HSE06-D3(BJ)//r2SCAN+rVV10 gives the reaction CH3* → CH2* + H* (decomposition of an adsorbed fragment; the group's H moves to a surface P atom that is three or more bonds from its site, and its C atom bonds to a surface Ga atom that is two bonds from its site) at two bonded surface atoms (Ga-CH3 and P-H) on otherwise clean GaP(110) (1.25 nm² cell) (remark: r2SCAN+rVV10 missed its lab check on barriers) a reaction barrier of 3.12 eV and a barrier ΔE‡ to the back reaction of 0.89 eV. harmonic transition-state theory on r2SCAN+rVV10//rev-vdW-DF2 predicts that the elementary step TiCl* + H* ⟶ Ti* + HCl* on Si/Ti-terminated Ti5Si3(0001) (remark: the same calculation in rev-vdW-DF2 missed its lab check on barriers; run without spin, with rev-vdW-DF2's change with spin added; the program warned about an electronic state; the path's real top is probably higher; probably too high; only an estimate, as no saddle converged) has a log10 of the forward rate coefficient in s⁻¹ per surface site at 200 °C, for unit coverages of the reactants of -24.1, a log10 of the forward rate coefficient in s⁻¹ per surface site at 300 °C, for unit coverages of the reactants of -17.2, a log10 of the forward rate coefficient in s⁻¹ per surface site at 400 °C, for unit coverages of the reactants of -12.4 and a base-10 logarithm of the per-site reverse rate constant in s⁻¹ at 300 °C and unit coverages of 12.4. rev-vdW-DF2 predicts that Co(CH2CHCH2)(CO)3 adsorbed on (100)-oriented CoSi with Co/Si termination after predeposition of 14.1 Si atoms/nm² (1.56 nm² cell) (remark: this method missed its lab check on clean surfaces; the surface itself rearranges) has a surface binding energy of the adsorbate, Eb (negative if bound) of -0.93 eV. r2SCAN+rVV10//rev-vdW-DF2 gives Mo(C6H6)2* → Mo(cyclo[CCHCHCHCHCH])(C6H6)* + H* on Mo(321) with 10.8 NH per nm² adsorbed beforehand (1.67 nm² cell) (remark: the same calculation in rev-vdW-DF2 missed its lab check on clean surfaces' barriers; the clean surface was searched harder than the layer; it binds differently on the clean surface) a transition-state destabilisation relative to the clean surface, both energies referenced to the gas (positive = less stable) of 5.48 eV. r2SCAN gives an O vacancy holding two H in amorphous In-Ga-Zn oxide (In:Ga:Zn = 3:1:2) (mean over sites) (remark: a learned potential made the glass; not checked against measurements) a lowest Em for one H jump from metal to metal, charge 0 of 0.68 eV. LAK on r2SCAN geometries predicts that an O atom (bonded to 3 In and 1 Zn; 3.86 Å from the defect) at interstitial H (charge +1; as a hydroxyl; nearest metals Zn at 2.4 Å, Zn at 2.5 Å, Zn at 2.5 Å, In at 2.6 Å and In at 2.7 Å) in amorphous In-Ga-Zn-O (In:Ga:Zn = 5:1:3) (remark: such values missed their lab check; a learned potential made the glass; the structure isn't a minimum in HSE06; includes a lasting rearrangement of the glass) has a ¹⁷O quadrupole coupling constant (C_Q) of -2.60 MHz. HSE06 gives a defect pair of zirconium incorporated on the aluminum sublattice and zirconium incorporated on the aluminum sublattice (Zr_{Al}–Zr_{Al}) in w-aluminium nitride (charge +1, spin 1/2, about Cs symmetry, nucleus: Zr with 4 N at 2.04 to 2.09 Å, part of the defect and with the most spin, mean of 2 alike) a N↑ − N↓ in the atom's Voronoi cell of 0.299 electrons, a s contribution to the site's PAW-sphere spin magnetisation of 0.021 electrons, a Np↑ − Np↓ in the atom's PAW sphere of 0.013 electrons, a d-orbital spin population in the atom's PAW sphere of 0.143 electrons and a f-orbital spin population in the atom's PAW sphere of 0.002 electrons. HSE06 on r2SCAN geometries predicts that a Zn atom (bonded to 4 O; 2.95 Å from the defect) at interstitial H (charge -1; as a hydroxyl; nearest metals Ga at 2.4 Å, In at 2.8 Å, Zn at 2.9 Å, Zn at 3.0 Å and Ga at 3.6 Å) in amorphous In-Ga-Zn oxide (In:Ga:Zn = 3:2:1) (remark: such values missed their lab check; a learned potential made the glass; it may ionize in a larger cell; metals trap two of the electrons, and in HSE06 such forms are almost never as stable as charge +1; includes a lasting rearrangement of the glass) has a ⁶⁷Zn quadrupolar coupling constant C_Q of 26.6 MHz. r2SCAN predicts that a defect pair of magnesium incorporated on the silicon sublattice and interstitial fluorine (Mg_{Si}–F_{i}) in 4H-carborundum (on the hexagonal site of Si, net spin 0 μB at charge -1 and 1 μB at charge -2, in a metastable form at charge -1) (remark: one charge is never the lowest (negative U)) has a ΔQ (-1/-2) of 9.29 amu^½ Å and a largest atomic displacement between the -1 and -2 charge states of 1.95 Å. r2SCAN+rVV10 predicts that P42/nmc-phase ZrO2 whose cation sites are 6.25% La and whose anion sites are 3.12% Cl (stress-free, one quasi-random Zr30La2O62Cl2 cell) (remark: this method missed its lab check; the tetragonal cell is distorted, and is tetragonal only on average) has an average clamped static dielectric constant of 32.4, a lowest principal static dielectric constant at constant strain of 23.3, an intermediate principal static κ at fixed strain of 31.4 and a largest principal static εr at constant strain of 42.3. LDA on r2SCAN+rVV10 geometries predicts that an isolated slab with 6 metal-atom layers built from bulk P21/c Hf0.5Zr0.5O2 in the (-111) orientation (Hf and Zr in alternate planes, bare, doped with 1 Zn for Hf and 1 O vacancy per 44 Å² cell, dopants in the second cation layer) (remark: the same calculation in r2SCAN+rVV10 missed its lab check) has a Zn segregation energy relative to the central layer of the film, negative for favorable segregation of -0.507 eV per Zn. rev-vdW-DF2 gives the reaction AlH(iPr-amd)* → AlH* + iPr-amd* on Co(0001) (iPr-amd: N,N'-diisopropylacetamidinate) (remark: this method puts whole depositions too far uphill) a ΔE of reaction with adsorbates at infinite separation of 0.00 eV.